When Co2Ni3Ir (space group Cmmm) is calculated with DFT (r2SCAN), the states at the Fermi level per eV per atom of its element (Co 3d) is 0.51, the states at the Fermi level per eV per atom of its element (Ni 3d) is 0.45 and the states at the Fermi level per eV per atom of its element (Ir 5d) is 0.60.
When ScMo5 (space group Cmmm) is calculated with DFT (r2SCAN), the states at the Fermi level per eV per atom of its element (Sc 3d) is 0.31 and the states at the Fermi level per eV per atom of its element (Mo 4d) is 0.44.
We ran DFT (r2SCAN) on Heusler NdAu2In and found that its states at the Fermi level per eV per atom of its element (Nd 5d) is 0.61, its states at the Fermi level per eV per atom of its element (Au 5d) is 0.078, its states at the Fermi level per eV per atom of its element (In 5s) is 0.027 and its states at the Fermi level per eV per atom of its element (In 5p) is 0.49.
We ran DFT (r2SCAN) on VRh5Pt6 (space group Immm) and found that its states at the Fermi level per eV per atom of its element (V 3d) is 0.88, its states at the Fermi level per eV per atom of its element (Rh 4d) is 1.45 and its states at the Fermi level per eV per atom of its element (Pt 5d) is 0.93.
We ran DFT (r2SCAN) on CuAmOS (space group P4/nmm) and found that its states at the Fermi level per eV per atom of its element (Cu 3d) is 0.16, its states at the Fermi level per eV per atom of its element (Am 6d) is 0.050, its states at the Fermi level per eV per atom of its element (Am 5f) is 1.03, its states at the Fermi level per eV per atom of its element (O 2p) is 0.15 and its states at the Fermi level per eV per atom of its element (S 3p) is 0.23.
When Mg4In10Ga (space group I4/m) is calculated with DFT (r2SCAN), the states at the Fermi level per eV per atom of its element (In 5s) is 0.096, the states at the Fermi level per eV per atom of its element (In 5p) is 0.41, the states at the Fermi level per eV per atom of its element (Ga 4s) is 0.096 and the states at the Fermi level per eV per atom of its element (Ga 4p) is 0.24.
We ran DFT (r2SCAN) on LaPdAu11 (space group C2/m) and found that its states at the Fermi level per eV per atom of its element (La 5d) is 0.51, its states at the Fermi level per eV per atom of its element (La 4f) is 0.072, its states at the Fermi level per eV per atom of its element (Pd 4d) is 0.27 and its states at the Fermi level per eV per atom of its element (Au 5d) is 0.075.
We ran DFT (r2SCAN) on ZnGaSn (space group I4mm) and found that its states at the Fermi level per eV per atom of its element (Zn 3d) is 0.009, its states at the Fermi level per eV per atom of its element (Ga 4s) is 0.13, its states at the Fermi level per eV per atom of its element (Ga 4p) is 0.31, its states at the Fermi level per eV per atom of its element (Sn 5s) is 0.086 and its states at the Fermi level per eV per atom of its element (Sn 5p) is 0.39.